1. IrCuAl4 in C2/m: r2SCAN meta-GGA density 7.164 g/cm³, mean distance to the nearest neighbour 2.608 Å, lattice constant a 8.514 Å, lattice constant b 3.644 Å, lattice constant c 5.771 Å, β of the conventional cell 109.7 °
2. Mg2CdZnO4 in P-42m: r2SCAN meta-GGA density 4.697 g/cm³, mean distance to the nearest neighbour 2.006 Å, lattice constant a 4.691 Å, lattice constant c 4.665 Å, mean distance from the O site to its 4 nearest neighbours 2.031 Å
3. SrHg2O3 in Immm: r2SCAN meta-GGA density 9.358 g/cm³, mean distance to the nearest neighbour 2.328 Å, lattice constant a 3.421 Å, lattice constant b 4.636 Å, lattice constant c 12.01 Å, mean distance from the Hg site to its 5 nearest neighbours 2.355 Å
4. TaTiHf4Si4 in P4/m: r2SCAN meta-GGA density 10.24 g/cm³, mean distance to the nearest neighbour 2.571 Å, lattice constant a 6.796 Å, lattice constant c 3.702 Å, mean distance from Hf to its 6 nearest neighbours 2.739 Å